First-principles data

According to HISS, Pb3CuHf5 in P63/mcm has a near-Fermi-level density of states (DOS, window half-width ≈ 0.4 eV) of 0.582 states/eV per atom. According to PBEsol, TiPtGe2 in Pmc21 has a near-Fermi-level density of states (DOS, window half-width ≈ 0.2 eV) of 0.578 states/eV per atom. According to SOGGA, Pb substituting for Ga in Ta4GaP in P4/mcc (1 in 4) has a near-Fermi-level density of states (DOS, window half-width ≈ 0.4 eV) of 0.533 states/eV per atom. At the HSE06 level, an ultrathin sheet of Sn2MoHfSe8 in C2/m (2 monolayers) (remark: not the ground state) shows a near-Fermi-level density of states (DOS, window half-width ≈ 0.2 eV) of 0.093 states/eV per atom, a spin polarization near E_F of 27.27 % and a largest single-site spin moment (m_max) of 1.579 Bohr magnetons. According to LDA, a neutral manganese-on-astatine antisite defect in MnAt2 in C2/m (Mn-rich limit, 36-atom supercell) (remark: doubtful: it includes the strain energy of another functional's geometry) has an energy of formation of 4.4 eV. At the r²SCAN+D3(BJ) level, an ultrathin sheet of ordered W0.4Mo0.6SSe in Cm (2 monolayers) (remark: doubtful) shows an E_vac − E_VBM of 5.5 eV. At the r²SCAN level, AuSnNb4C2 in C2/m shows a near-Fermi-level density of states (DOS, window half-width ≈ 0.4 eV) of 0.380 states/eV per atom. At the PBEsol level, a (101) slab of Ta3B2 (t ≈ 9 Å, outermost Ta atoms replaced with Nb) shows a vacuum work function of 3.9 eV. According to r²SCAN+rVV10, a neutral Zn vacancy (12-fold site) in Mg7YZn5 in Cm (26-atom cell) has a near-Fermi-level density of states (DOS, window half-width ≈ 0.4 eV) of 0.382 states/eV per atom. According to r²SCAN-L, the neutral titanium self-interstitial in ordered Hf0.5Ti1.5Ga in Pmc21 (24-atom cell, μ_i = μ_i(pure element)) (remark: doubtful: it includes the strain energy of another functional's geometry) has an energy of formation of 2.4 eV. At the HSE06 level, AlIn2(001) surface in C2/c (6.7 Å thick layer) (remark: doubtful: it includes the strain energy of another functional's geometry) shows a surface formation energy of 0.5 J/m². According to MACE-MPA-0 (machine-learned potential), NiCoRhIr in R3m has an isotropic shear modulus μ (Hill approximation) of 126.0 GPa, a Hill-averaged Young's modulus of 325.6 GPa, a C11 of 479.6 GPa, a C12 of 202.6 GPa, a C13 of 145.4 GPa and a C33 of 415.5 GPa. At the r²SCAN level, a tin dopant on a silicon site in Sc3SiTe2 in C2/m (substituted fraction x = 1/6) shows a length of lattice vector a of 7.065 angstrom, a lattice parameter b of 12.23 angstrom, a unit-cell edge length c of 7.138 angstrom, an average distance from the impurity site to the 6 nearest atoms of 2.868 angstrom and a ΔV/V (per-atom volumes) of 1.290 %. According to r²SCAN, IrZrAs in P31m (remark: doubtful: the average over energy may be far from the value at the Fermi level itself, and can even change the other way) has a near-Fermi-level density of states (DOS, window half-width ≈ 0.4 eV) of 0.559 states/eV per atom. At the LDA level, epsilon-SnAg3(100) surface (7.2 Å thick layer) (remark: doubtful) shows a near-Fermi-level density of states (DOS, window half-width ≈ 0.2 eV) of 0.311 states/eV per atom. At the r²SCAN level, In2Se5(100) surface in I4/m (10.9 Å thick layer) shows a surface formation energy of 0.2 J/m².